{"compound": "Fe2Co5Pt", "space_group": "R3m", "method": "PET-OMat-S (machine-learned potential)", "elastic stiffness constant C44 [GPa]": 42.56, "Poisson's ratio (Voigt–Reuss–Hill average)": 0.363}
{"compound": "GdCuGe", "space_group": "P6_3/mmc", "method": "PET-OMat-S (machine-learned potential)", "elastic stiffness constant C44 [GPa]": 54.87, "Poisson's ratio (Voigt–Reuss–Hill average)": 0.237, "polycrystalline P-wave velocity [km/s]": 4.259, "shear sound speed (polycrystalline) [km/s]": 2.500, "Debye temperature ΘD from the average sound velocity [K]": 305.2}
{"compound": "Fe2Rh6B", "space_group": "Fm-3m", "method": "DFT-r2SCAN", "elastic stiffness constant C44 [GPa]": 109.9, "maximum site-projected spin moment [Bohr magnetons]": 3.562, "Poisson's ratio (Voigt–Reuss–Hill average)": 0.314, "polycrystalline P-wave velocity [km/s]": 5.971, "shear sound speed (polycrystalline) [km/s]": 3.107, "Debye temperature ΘD from the average sound velocity [K]": 439.1}
{"compound": "Sc2CF2", "space_group": "R-3m", "method": "SevenNet-l3i5+D3(BJ) (machine-learned potential)", "elastic stiffness constant C44 [GPa]": 21.37, "Poisson's ratio (Voigt–Reuss–Hill average)": 0.280}
{"compound": "Sc3CuCd3Si2", "space_group": "P-62m", "method": "SevenNet-l3i5 (machine-learned potential)", "elastic stiffness constant C44 [GPa]": 42.10, "highest Γ-point phonon frequency of the simulation cell [cm⁻¹]": 275.3, "Poisson's ratio (Voigt–Reuss–Hill average)": 0.348, "polycrystalline P-wave velocity [km/s]": 4.862, "shear sound speed (polycrystalline) [km/s]": 2.347, "Debye temperature ΘD from the average sound velocity [K]": 294.0}
{"compound": "Fe2PtPdNi2", "space_group": "P4/mmm", "method": "EAM (force field)", "remark": "doubtful: it relaxed to a cell whose proportions differ from the given one's by over 8%", "elastic stiffness constant C44 [GPa]": 102.6, "Poisson's ratio (Voigt–Reuss–Hill average)": 0.387, "polycrystalline P-wave velocity [km/s]": 4.328, "shear sound speed (polycrystalline) [km/s]": 1.860, "Debye temperature ΘD from the average sound velocity [K]": 271.9}
{"compound": "CdZnPbGeAs4", "space_group": "I-4", "method": "PET-OMAD-S (machine-learned potential)", "elastic stiffness constant C44 [GPa]": 30.87, "highest Γ-point phonon frequency of the simulation cell [cm⁻¹]": 242.0, "CdZnGe2As4–CdZnPb2As4 mixing energy (I-4 endmembers as reference) [meV per atom]": 14.33, "Poisson's ratio (Voigt–Reuss–Hill average)": 0.310, "polycrystalline P-wave velocity [km/s]": 3.772, "shear sound speed (polycrystalline) [km/s]": 1.979}
{"compound": "Hf2CSi", "space_group": "P63/mmc", "method": "PET-OMat-S (machine-learned potential)", "elastic stiffness constant C44 [GPa]": 121.4, "Poisson's ratio (Voigt–Reuss–Hill average)": 0.249, "polycrystalline P-wave velocity [km/s]": 5.262, "shear sound speed (polycrystalline) [km/s]": 3.043, "Debye temperature ΘD from the average sound velocity [K]": 402.4}